{"formula": "Co2GeSi", "sg": "P21/m", "xc": "MACE-MPA-0 (machine-learned potential)", "heat of formation [eV per atom]": -0.4}
{"formula": "TaAsP", "sg": "P2/m", "case": "superlattice period 1 + 1", "xc": "r²SCAN", "remark": "doubtful: it includes the strain energy of another functional's geometry", "heat of formation [eV per atom]": -0.6}